Calculated properties

| compound | case | method | remark | result |
|---|---|---|---|---|
| Si | Cl interstitial neighboring Ge on a lattice site, net charge +1 e | r²SCAN | such values missed their lab check; one k-point can split like atoms by about 0.3 eV; the frozen core may make Si's shifts 10 to 20% too large | initial-state Si 2p binding-energy shift from the perfect crystal (one atom 3.6 Å from the defect's centre, the lower in value of 2 sorts there) 0.25 eV; initial-state Si 2p binding-energy shift from the perfect crystal (one atom 3.6 Å from the defect's centre, the higher in value of 2 sorts there) 0.38 eV; initial-state Si 2p binding-energy shift from the perfect crystal (one atom 3.7 Å from the defect's centre) 0.35 eV; initial-state Si 2p binding-energy shift from the perfect crystal (one atom 3.9 Å from the defect's centre) 0.37 eV; initial-state Si 2p binding-energy shift from the perfect crystal (one atom 4.3 Å from the defect's centre) 0.37 eV; initial-state Si 2p binding-energy shift from the perfect crystal (one atom 4.7 Å from the defect's centre, the lower in value of 2 sorts there) 0.29 eV |
| 4H-SiC | O-for-C substitution neighboring an O-for-C substitution, 4H polytype, 0 charge state, C site with 4 Si neighbors at 1.88–1.90 Å | r²SCAN | such values missed their lab check; the frozen core may make Si's shifts 10 to 20% too large | initial-state Si 2p binding-energy shift from the perfect crystal (one atom 3.3 Å from the defect's centre) -0.36 eV; initial-state Si 2p binding-energy shift from the perfect crystal (one atom 3.4 Å from the defect's centre) 0.91 eV |